3C-SiC, F replacing C, q = +1, F displaced from the lattice site after relaxation; r2SCAN + T-matrix (remark: not checked against measurements; the defect's scattering is probably a little low; a weak resonance can come from the cell's size; its structure depends on the supercell's size); resonance frequency for phonon scattering: 5.3 THz